Computed values

silicon (Si) (Fd-3m), decohesion at a (111) layer of phosphorus atoms substituting for silicon, Γ_P = 1.95 nm⁻² (1 per 4 primitive 2D cells), cell charge q = 0, cleaved between atomic planes spaced by 2.36 Å; r²SCAN (remark: on a k-mesh that may miss the band edges); calculated electronic band gap (cleaved without relaxation, surfaces far apart) 0.55 eV
AlN (P63mc), ordered alloy with C on 1 of 8 Al sites, wurtzite structure, neutral Al7CN8 cell of symmetry P3m1, in tension along [0001], other stresses relaxed; HSE06 on r2SCAN geometries (remark: on a coarse k-mesh that may miss the band edges); bandgap between the highest occupied and lowest unoccupied states at the maximum of the r2SCAN stress–strain curve (zero if the guest species contributes free carriers) 0.00 eV